| crystal | space group | method | result |
|---|---|---|---|
| Pt3SrBa7 | Cm | r²SCAN+rVV10 | density of states at the Fermi level with spin-orbit coupling 0.55 per eV per atom |
| ordered ScHf0.5Zr0.5N2 | P2/m | DFT-r2SCAN | density of states at the Fermi level with spin-orbit coupling 0.23 per eV per atom; E_coh with spin-orbit coupling 6.95 eV per atom |
| Sn2Ga3CoSc3 | P-62m | DFT-r2SCAN | density of states at the Fermi level with spin-orbit coupling 0.37 per eV per atom |
| Al4Ni2HfLa | Amm2 | DFT-r2SCAN | density of states at the Fermi level with spin-orbit coupling 0.40 per eV per atom; E_coh with spin-orbit coupling 4.70 eV per atom |
| Au2Mg2Ba | I4/mmm | DFT-r2SCAN | density of states at the Fermi level with spin-orbit coupling 0.43 per eV per atom |
| Ca2CuAu4Ga3 | P-4m2 | DFT-r2SCAN | density of states at the Fermi level with spin-orbit coupling 0.41 per eV per atom |
| AuPd5Fe4 | P4/mmm | DFT-r2SCAN | density of states at the Fermi level with spin-orbit coupling 0.65 per eV per atom |
| Sn3InTe4 | P4/mmm | r²SCAN+rVV10 | density of states at the Fermi level with spin-orbit coupling 0.19 per eV per atom |
| FeHf5Sb3 | P-62m | DFT-r2SCAN | density of states at the Fermi level with spin-orbit coupling 0.53 per eV per atom |
| Ni2La2Sb | P4/mbm | DFT-r2SCAN | density of states at the Fermi level with spin-orbit coupling 0.74 per eV per atom |
| PtIr3Nb4 | P2/m | DFT-r2SCAN | density of states at the Fermi level with spin-orbit coupling 0.75 per eV per atom; E_coh with spin-orbit coupling 6.83 eV per atom |
| Pt2Ba3O9 | R-3c | DFT-r2SCAN | density of states at the Fermi level with spin-orbit coupling 0.46 per eV per atom |
| BaSr2SnN | P4/mmm | r²SCAN+rVV10 | density of states at the Fermi level with spin-orbit coupling 0.73 per eV per atom |
| Fe2Co3Pt | P-1 | DFT-r2SCAN | density of states at the Fermi level with spin-orbit coupling 0.63 per eV per atom; E_coh with spin-orbit coupling 4.79 eV per atom |
| HfAu2Zn3 | P6/mmm | DFT-r2SCAN | density of states at the Fermi level with spin-orbit coupling 0.32 per eV per atom |
| Al2AuPd3 | P2_1/m | DFT-r2SCAN | density of states at the Fermi level with spin-orbit coupling 0.22 per eV per atom |